First-principles data

K12C2TeSe in P2/m / MACE-MPA-0 (machine-learned potential) / bulk modulus: 10 GPa
K2AlBZrO6 in R3m / MACE-MPA-0 (machine-learned potential) / bulk modulus: 42 GPa
Pt4Ni2Si3 in Amm2 / PET-OMat-S (machine-learned potential) / bulk modulus: 193 GPa
PdZnAl4 in I422 / PBE / bulk modulus: 96 GPa
Al3Zn in P6_3/mmc / SevenNet-0 (machine-learned potential) / bulk modulus: 64 GPa
PtPdSi in F-43m / PBE / bulk modulus: 185 GPa
LiAgTa2O6 in R32 / PBEsol / bulk modulus: 165 GPa
Li2Al2SeS3 in Pm / PBE / bulk modulus: 34 GPa